Calculated properties

Calculations on Si28C3P (No. 217) with B3LYP yield a calculated Eg of 0.00 eV.
With hybrid DFT (HSE06), we obtain for La16Bi15GaO48 (No. 146) a calculated Eg of 4.07 eV.
Calculations on Pb31VSe32 (Pm-3m) with r2SCAN+rVV10 yield a ΔEf of -0.67 eV/atom.
With hybrid DFT (HSE06), we obtain for BaNd2NiO5 (No. 71) a ρ_calc of 7.06 g/cm3 and an energy relative to the most stable decomposition products of -4 meV/atom.